According to HSE06, an O vacancy with added S near the interface of amorphous HfO2 on amorphous SiO2 (1.2 Å into the amorphous HfO2 from interface 1) (remark: one site in one model; a metastable level; the passivant doesn't stay bonded at the defect; the defect moves or rebonds away from this site; includes a wider rearrangement of the stack; an unsure charge correction; this method missed its lab check) has a (+6/+5) charge transition level above the VBM of amorphous HfO2 of 2.53 eV. According to HSE06, missing O atom with F added, near the boundary of amorphous HfO2 on amorphous Al2O3 (1.9 Å into the a-HfO2 from interface 1) (remark: one site in one model; a nearby site is lower; a lower state of another sort isn't counted; this method missed its lab check) has a (+1/-1) charge transition level above the VBM of amorphous HfO2 of 4.46 eV.